Computed values

Calculations on LuNiPb (space group #186) with optB88-vdW yield a density of states within about 0.2 eV of the Fermi level of 0.775 states/eV per atom.
With LDA, we obtain for TaCo4Al5 (space group P4/mmm) (+0.5% biaxial strain in the (001) plane) a density of states within about 0.2 eV of the Fermi level of 0.519 states/eV per atom.